Computed values

With rev-vdW-DF2, we obtain for C–N bond cleavage in chemisorbed CN, leaving C and N adatoms on Mo(321) (remark: this method missed its lab check) an energy barrier for the surface reaction from the adsorbed initial state of 1.10 eV. Calculations on the gas-phase reaction SiH3(OAc) → SiH3 + OAc with PBE0-D3(BJ) (remark: not checked against measurements) yield a bond strength as the dissociation enthalpy at T = 298 K of 446.7 kJ/mol and an entropy change of the reaction at 298 K and 1 bar of 173 J/(mol K). Calculations on the ligand transfer O* + Hhfac → O-H* + hfac*, which hands hfac to a top Ga atom (originally bonded to 3 O) on bare (010) surface of β-Ga₂O₃ (1.37 nm² surface cell) with r²SCAN+rVV10 (remark: not checked against measurements; no saddle was found; the surface is metastable, as it has a lower form) yield an activation barrier from the start of the path of 0.00 eV. With GGA-PBEsol, we obtain for Er-doped tetragonal (P42/nmc) Hf₀.₅Zr₀.₅O₂ with Er on 18.8% of cation sites and compensating vacancies on 4.69% of O sites (unstressed, disorder represented by a single Hf₁₃Zr₁₃Er₆O₆₁ quasirandom cell) (remark: the same calculation in r2SCAN+rVV10 missed its lab check; the tetragonal cell is distorted, and is tetragonal only on average; nearer to cubic than to tetragonal) an εr^S (static, mean) of 31.2, a lowest principal static κ at fixed strain of 27.5, a second-largest principal static permittivity at constant strain of 28.3 and a highest principal static relative permittivity at constant strain of 37.8.